{"compound": "Y2Ni6B", "space_group": "Fm-3m", "system": "(111) face, t_film = 13.4 Å", "method": "r²SCAN+rVV10", "surface energy γ [J m⁻²]": 1.63}
{"compound": "Co8Si", "space_group": "I4/mmm", "system": "(110) face, t_film = 20.8 Å", "method": "optPBE-vdW", "remark": "doubtful: it includes the strain energy of another functional's geometry", "surface energy γ [J m⁻²]": 2.75}
{"compound": "Ti2ZnN MAX phase", "system": "(10-10) face, t_film = 12.9 Å", "method": "DFT (r2SCAN)", "surface energy γ [J m⁻²]": 2.36}
{"compound": "UMoC2", "space_group": "Pnma", "system": "(010) face, t_film = 7.9 Å", "method": "MACE-MPA-0 (machine-learned potential)", "surface energy γ [J m⁻²]": 2.55}
{"compound": "TaZn3", "space_group": "P6_3/mmc", "system": "(0001) face, t_film = 11.1 Å", "method": "PET-MAD-S 1.6 (machine-learned potential)", "surface energy γ [J m⁻²]": 1.83}
{"compound": "Sc3RhGa2", "space_group": "P4/mmm", "system": "(110) face, t_film = 9.3 Å", "method": "hybrid DFT (HSE06)", "remark": "doubtful: it includes the strain energy of another functional's geometry", "surface energy γ [J m⁻²]": 1.39}
{"compound": "RhTaO4", "space_group": "P2/c", "system": "(001) surface, 7.7 Å film", "method": "r²SCAN+rVV10", "surface energy γ [J m⁻²]": 2.12}
{"compound": "lithium metaplumbate (Li2PbO3)", "space_group": "C2/c", "system": "(010) face, t_film = 13.9 Å", "method": "DFT (PBEsol)", "surface energy γ [J m⁻²]": 1.43}
{"compound": "Ga2SnTe", "space_group": "I-42d", "system": "(110) surface, 8.7 Å film", "method": "hybrid DFT (HSE06)", "remark": "doubtful: it includes the strain energy of another functional's geometry", "surface energy γ [J m⁻²]": 0.46}
{"compound": "ZrV3C4", "space_group": "R-3m", "system": "(11-20) face, t_film = 4.5 Å", "method": "HSE12s", "remark": "doubtful: it includes the strain energy of another functional's geometry", "surface energy γ [J m⁻²]": 3.26}
{"compound": "VCo2Ga3", "space_group": "P4/mmm", "system": "(110) face, t_film = 3.9 Å", "method": "hybrid DFT (HSE06)", "remark": "doubtful: it includes the strain energy of another functional's geometry", "surface energy γ [J m⁻²]": 1.74}
{"compound": "MgLa2Cu2", "space_group": "P4/mbm", "system": "(101) face, t_film = 3.5 Å", "method": "DFT (PBEsol)", "surface energy γ [J m⁻²]": 1.15}
{"compound": "IrCo3Ni2", "space_group": "P3m1", "system": "(11-20) face, t_film = 5.1 Å", "method": "DFT (PBEsol)", "surface energy γ [J m⁻²]": 2.84}
{"compound": "ScAuSn", "space_group": "P6_3mc", "system": "(10-10) face, t_film = 3.9 Å", "method": "DFT (PBEsol)", "surface energy γ [J m⁻²]": 1.44}
{"compound": "PdNi5", "space_group": "P-6m2", "system": "(11-20) surface, 5.1 Å film", "method": "DFT (r2SCAN)", "surface energy γ [J m⁻²]": 2.02}
{"compound": "YScSb", "space_group": "P4/nmm", "system": "(100) face, t_film = 8.6 Å", "method": "DFT (LDA)", "remark": "doubtful: it includes the strain energy of another functional's geometry", "surface energy γ [J m⁻²]": 1.40}